DFT results

Formula; Space group; Case; Functional; Result
TiHf2O6; C2/c, No. 15; (310) surface plane; DFT (r2SCAN); surface energy σ 1.19 J/m²
ZnMgCaAs2; P3m1, No. 156; -; DFT (r2SCAN); "shear elastic modulus 42 GPa; E-modulus 101 GPa"
MgCoTiAs3O12; R3c, No. 161; -; r²SCAN+U; net spin moment 0.00 μ_B/atom
hollandite Ti4KO8; -; -; DFT (r2SCAN); atomic volume 11.7 Å^3/atom